Simulation summary

crystal & symmetry & case & method & remark & result \\
\hline
Ge$_{2}$I$_{6}$Sn & R-3 & carriers: holes & HSE06 & - & hole mass m$_{h}$ along the lowest-mass direction with the HSE06 hybrid functional 1.15 m0; HSE06 hole effective mass along the heaviest direction 1.31 m0; hole density-of-states effective mass (HSE06) 3.90 m0; assured hole density-of-states effective mass (HSE06) 3.90 m0; valence band complexity factor N$_{v}$*K* from HSE06 5.9; assured p-type complexity factor at the HSE06 level 5.9 \\
As$_{4}$FeGa$_{3}$ & P-4m2 & carriers: holes & HSE06 & without spin-orbit coupling & hole mass m$_{h}$ along the lowest-mass direction with the HSE06 hybrid functional 1.28 m0; HSE06 hole effective mass along the heaviest direction 1.85 m0; assured hole density-of-states effective mass (HSE06) 3.43 m0; valence band complexity factor N$_{v}$*K* from HSE06 4.1; assured p-type complexity factor at the HSE06 level 3.2; smallest HSE06 direct gap between the top two valence bands near the band edge 0.00 eV \\
hexagonal GeSe & - & carriers: holes & HSE06 & - & hole mass m$_{h}$ along the lowest-mass direction with the HSE06 hybrid functional 0.34 m0; HSE06 hole effective mass along the heaviest direction 0.64 m0; assured hole density-of-states effective mass (HSE06) 0.78 m0; valence band complexity factor N$_{v}$*K* from HSE06 2.0; assured p-type complexity factor at the HSE06 level 2.0; smallest HSE06 direct gap between the top two valence bands near the band edge 0.68 eV \\
In$_{2}$N$_{4}$SnZn & Pmn2$_{1}$ & carriers: holes & HSE06 & - & hole mass m$_{h}$ along the lowest-mass direction with the HSE06 hybrid functional 1.22 m0; HSE06 hole effective mass along the heaviest direction 1.78 m0; hole density-of-states effective mass (HSE06) 1.72 m0; assured hole density-of-states effective mass (HSE06) 1.72 m0; valence band complexity factor N$_{v}$*K* from HSE06 1.2; assured p-type complexity factor at the HSE06 level 1.2 \\